DFT results

a single Cu adatom on the W(110) surface alloy with 25 at.% Zn in the outermost layer was studied in r2SCAN+rVV10 (remark: the added element's arrangement is assumed), where its shortest adatom–Zn bond length at the global-minimum site equals 2.35 Å.
Within r2SCAN+rVV10, a zirconium adatom on zinc (0001) is found to have a nearest Zn neighbor distance in the transition-state geometry of the most favorable hop of 2.65 Å, an adatom height at the transition state of the easiest hop, relative to the clean surface's outermost atom of 1.87 Å, a Bader charge at the saddle point for the most favorable hop of 0.82 e and an absolute value of the Hirshfeld-projected spin moment on the adatom, easiest-hop TS of 1.84 μB.